Calculations on a (110)-oriented GdPtSi surface (space group I4₁md, no. 109) (5.8 Å thick film) with HISS yield a work function Φ of 3.76 eV.
With vdW-DF-cx, we obtain for a (112̄0)-oriented ScZr₂Rh₄Zn surface (space group R3̄m, no. 166) (11.2 Å thick film) a work function Φ of 3.76 eV.